DFT results

optB88-vdW predicts that chalcopyrite copper gallium telluride (uniaxially strained by -0.75% along [001]) has an elastic strain energy of 0.161 meV/atom and a tension-positive uniaxial stress of -0.300 GPa.
PET-OMat-S (machine-learned potential) predicts that delafossite CuAlO2 (space group R-3m) (+1% biaxial strain in the (10-10) plane) has an elastic strain energy of 2.789 meV/atom and a half-trace of the in-plane stress tensor (compression negative) of 4.271 GPa.
DFT-HSE06 predicts that tetragonal CoNi₂Ga (space group P4/mmm, #123) (uniaxially strained by -2% along [001]) (remark: doubtful) has an elastic strain energy of 1.104 meV/atom and a tension-positive uniaxial stress of -2.254 GPa.
DFT-r2SCAN gives tetragonal ordered In₀.₅Ga₀.₅Sb (space group P-4m2, #115) (+1.8% shear, axes [110] and [001]) an elastic strain energy of 1.061 meV/atom and a τ of 0.595 GPa.